Computed values

O13 P3 W2 (P21/c) was studied in hybrid DFT (HSE06), where its calculated minimum direct band gap equals 1.18 eV.

Ac1 Ca2 O6 Ru1 (Pc) was studied in DFT (r2SCAN), where its calculated minimum direct band gap equals 1.60 eV and its calculated band gap in the presence of spin-orbit coupling equals 1.53 eV.